First-principles data

| Formula | Space group | System | Method | Calculated smallest direct gap [eV] | experiment |
|---|---|---|---|---|---|
| MgZnPI | P3m1 | +0.8% biaxial strain in the (0001) plane | DFT-PBEsol | 0.744 | - |
| TiGeO4 | Cmmm | +2% biaxial strain in the (100) plane | DFT-r2SCAN | 1.567 | - |
| GaBAsSb | R3m | - | SCAN | 1.053 | - |
| wurtzite MgSe | - | +4.5% biaxial strain in the (11-20) plane, other dimensions held | HSE03 | 2.983 | unstrained MgSe (zinc blende, F-43m): band gap = 4.05 eV (300 K) |
| In2GaAl3N6 | P31m | +2.4% uniaxial strain along [0001] | RPBE | 1.357 | - |
| TiO2 | Fm-3m | on the lattice of ZrO2 | PBEsol+SOC | 1.356 | unstrained TiO2 (anatase, I41/amd): smallest direct gap = 3.5 eV |
| Pb2HfTiO6 | P4/mmm | at 20 GPa | DFT-PBE | 1.460 | - |
| KBiHf2O6 | Amm2 | +0.75% biaxial strain in the (100) plane | DFT-PBEsol | 3.902 | - |